DFT results

Calculations on adsorbed Ir(CH2CHCH2)(CO)2 on Ir(211) with rev-vdW-DF2 yield a minimum Ir-Ir bond length between adsorbate and surface of 2.73 Å, a minimum adsorbate–surface C–Ir distance of 2.02 Å, a r(C–C) within the adsorbate of 1.48 Å, a max. Ir-C bond length (adsorbate) of 2.14 Å and a max. C-O bond length (adsorbate) of 1.18 Å.